First-principles data

| Formula | Case | Functional | Remark | Ionization potential [eV] |
|---|---|---|---|---|
| LaLuGeI2 | sheet | PBEsol+D3(BJ) | doubtful | 4.6 |